DFT results

Formula	Symmetry	Case	Theory	Remark	ρ(295 K) of a square wire, w = h = 5 nm [uOhm cm]	ρ(295 K) of a square wire, w = h = 10 nm [uOhm cm]	ρ(295 K) of a square wire, w = h = 20 nm [uOhm cm]
Nb3B4	Immm	(100) top surface, current along [010], single crystal with fully diffuse surfaces	r²SCAN + a Boltzmann size-effect model	not checked against measurements; its bulk resistivity comes from a calculation that missed its lab check	35.3	22.6	16.1
Lu₂Ni₂In	Cmmm	(010) top surface, current along [001], single crystal, fully diffuse surfaces, setting with a < b	r²SCAN + a Boltzmann size-effect model	not checked against measurements; its bulk resistivity comes from a calculation that missed its lab check	22.0	17.4	14.8
MoCo₂B₄	Immm	(101) surface orientation, [010] transport direction, no grain boundaries, purely diffuse surface scattering	r²SCAN + a Boltzmann size-effect model	not checked against measurements; its bulk resistivity comes from a calculation that missed its lab check	26.2	17.6	13.2